Calculated properties

Crystal	Symmetry	Theory	Result
Ta4Nb2W3	I4/mmm	r2SCAN meta-GGA	crystallographic density D_x 15.69 g/cm3; formation energy with respect to competing phases 11 meV per atom; cohesive energy 7.68 eV/atom; density of states at the Fermi level 0.96 per eV per atom
orthorhombic BiTiNbO₆	Pna2₁	r2SCAN meta-GGA	crystallographic density D_x 6.68 g/cm3; formation energy with respect to competing phases 12 meV per atom; cohesive energy 6.02 eV/atom
orthorhombic Bi₁₆Mg₇InO₄₈	Fmmm	r2SCAN meta-GGA	crystallographic density D_x 7.87 g/cm3; formation energy with respect to competing phases 13 meV per atom; cohesive energy 3.97 eV/atom; density of states at the Fermi level 0.03 per eV per atom
hexagonal Ni₂ZrGe	P6₃/mmc	r2SCAN meta-GGA	crystallographic density D_x 8.20 g/cm3; formation energy with respect to competing phases 32 meV per atom; cohesive energy 5.36 eV/atom; density of states at the Fermi level 0.64 per eV per atom